* AgMnTe2 (space group Ibam): r²SCAN+rVV10 electron occupation of the 4d subshell per silver atom 9.9, barycentre of the filled part of the Ag 4d band referenced to the Fermi energy -4.36 eV, electron occupation of the 3d subshell per manganese atom 5.5, barycentre of the filled part of the Mn 3d band referenced to the Fermi energy -3.26 eV, electron occupation of the 5s subshell per tellurium atom 1.9, barycentre of the filled part of the Te 5s band referenced to the Fermi energy -11.18 eV
* PdAu5Ga4 (space group C2/m, No. 12): r2SCAN electron occupation of the 4p subshell per gallium atom 2.1, barycentre of the filled part of the Ga 4p band referenced to the Fermi energy -3.92 eV
* CaAu2(SO4)4 (space group C2/m, No. 12): r2SCAN electron occupation of the 5d subshell per gold atom 8.9, gold 5d band centre (filled states only, valence band top at zero) -3.41 eV, electron occupation of the 3p subshell per sulfur atom 1.2, sulfur 3p band centre (filled states only, valence band top at zero) -6.20 eV, electron occupation of the 2p subshell per oxygen atom 4.8, oxygen 2p band centre (filled states only, valence band top at zero) -3.11 eV
* Sc5Co4Ru (space group P4/mmm, No. 123): r2SCAN electron occupation of the 3d subshell per scandium atom 2.0, barycentre of the filled part of the Sc 3d band referenced to the Fermi energy -1.70 eV, electron occupation of the 3d subshell per cobalt atom 7.9, barycentre of the filled part of the Co 3d band referenced to the Fermi energy -1.63 eV, electron occupation of the 4d subshell per ruthenium atom 7.6, barycentre of the filled part of the Ru 4d band referenced to the Fermi energy -1.80 eV
* La5BiTe4 (space group I4/mmm, No. 139): r²SCAN+rVV10 electron occupation of the 5d subshell per lanthanum atom 2.2, electron occupation of the 4f subshell per lanthanum atom 0.2, barycentre of the filled part of the La 4f band referenced to the Fermi energy -1.91 eV, electron occupation of the 6s subshell per bismuth atom 1.5, barycentre of the filled part of the Bi 6s band referenced to the Fermi energy -10.94 eV, electron occupation of the 6p subshell per bismuth atom 3.7
* DyIrGe (space group Pnma): r2SCAN electron occupation of the 4p subshell per germanium atom 2.9, barycentre of the filled part of the Ge 4p band referenced to the Fermi energy -3.63 eV
* Sc8Pd2Pt (space group C2/m, No. 12): r2SCAN electron occupation of the 3d subshell per scandium atom 1.8, barycentre of the filled part of the Sc 3d band referenced to the Fermi energy -1.45 eV, electron occupation of the 4d subshell per palladium atom 9.2, barycentre of the filled part of the Pd 4d band referenced to the Fermi energy -3.66 eV, electron occupation of the 5d subshell per platinum atom 8.9, barycentre of the filled part of the Pt 5d band referenced to the Fermi energy -4.03 eV
* NiRhPt (space group Cmcm): r2SCAN electron occupation of the 3d subshell per nickel atom 8.7, barycentre of the filled part of the Ni 3d band referenced to the Fermi energy -2.19 eV, electron occupation of the 4d subshell per rhodium atom 8.3, barycentre of the filled part of the Rh 4d band referenced to the Fermi energy -2.68 eV, electron occupation of the 5d subshell per platinum atom 8.9, barycentre of the filled part of the Pt 5d band referenced to the Fermi energy -3.63 eV